Computed values

r²SCAN run on tetragonal RuTa2B2 (space group P4/mnc, tetragonal) finished: interband ε2 at 3 eV = 19, interband ε2 at 5 eV = 14
r²SCAN run on Ti3NbIn2 (space group Cmmm) finished: interband ε2 at 0.5 eV = 54, interband ε2 at 0.75 eV = 45, interband ε2 at 1 eV = 33, interband ε2 at 1.25 eV = 36, interband ε2 at 1.5 eV = 34, interband ε2 at 2 eV = 25
r²SCAN run on orthorhombic Ni3Mg2Si5 (space group Cmc21, orthorhombic) finished: interband ε2 at 0.5 eV = 63, interband ε2 at 0.75 eV = 49, interband ε2 at 1 eV = 34, interband ε2 at 1.25 eV = 30, interband ε2 at 1.5 eV = 26, interband ε2 at 2 eV = 20
r²SCAN run on orthorhombic Au2PtLa3 (space group Immm, orthorhombic) finished: interband ε2 at 0.5 eV = 40, interband ε2 at 0.75 eV = 35, interband ε2 at 1 eV = 38, interband ε2 at 1.25 eV = 42, interband ε2 at 1.5 eV = 42, interband ε2 at 2 eV = 9.7
r²SCAN run on V2RhPd2 (space group I4/mmm) finished: interband ε2 at 3 eV = 21, interband ε2 at 5 eV = 8.2
r²SCAN run on tetragonal AgSc2 (space group I4/mmm, tetragonal) finished: interband ε2 at 0.5 eV = 44, interband ε2 at 0.75 eV = 27, interband ε2 at 1 eV = 19, interband ε2 at 1.25 eV = 18, interband ε2 at 1.5 eV = 17, interband ε2 at 2 eV = 16
r²SCAN run on LaAg6In6 (space group Immm) finished: interband ε2 at 0.5 eV = 61, interband ε2 at 0.75 eV = 46, interband ε2 at 1 eV = 45, interband ε2 at 1.25 eV = 44, interband ε2 at 1.5 eV = 41, interband ε2 at 2 eV = 22
r²SCAN run on Ag8P (space group I4/mmm) finished: interband ε2 at 3 eV = 6.1, interband ε2 at 5 eV = 4.2
r²SCAN run on hexagonal ScTh2B6C3 (space group P6/mmm, hexagonal) finished: interband ε2 at 0.5 eV = 30, interband ε2 at 0.75 eV = 28, interband ε2 at 1 eV = 25, interband ε2 at 1.25 eV = 19, interband ε2 at 1.5 eV = 14, interband ε2 at 2 eV = 11
r2SCAN+rVV10 run on monoclinic Y6Ge2TeSe3 (space group C2/m, monoclinic) finished: interband ε2 at 3 eV = 7.4, interband ε2 at 5 eV = 7.9
r2SCAN+rVV10 run on Tl3RhO3 (space group P21/m) finished: interband ε2 at 3 eV = 7.6, interband ε2 at 5 eV = 8.8
r²SCAN run on tetragonal Al3Ru4Si (space group P4/mmm, tetragonal) finished: interband ε2 at 0.5 eV = 32, interband ε2 at 0.75 eV = 8.7, interband ε2 at 1 eV = 4.1, interband ε2 at 1.25 eV = 2.6, interband ε2 at 1.5 eV = 1.9, interband ε2 at 2 eV = 3.2